Calculations on adsorbed Si3H8 on Si-terminated NbSi2(10-12) carrying 9.1 pre-adsorbed Cl per nm² (1.53 nm² cell) with rev-vdW-DF2 (remark: the surface itself rearranges; an adsorbed state may be short-lived; it may split as it lands; the layer has a lower arrangement that the search missed; the search may have missed a lower arrangement of the layer; may include a further rebuilding of the surface) yield a longest silicon-hydrogen bond length in the adsorbate of 1.50 Å and a d(Si–Si) in the adsorbate of 2.35 Å.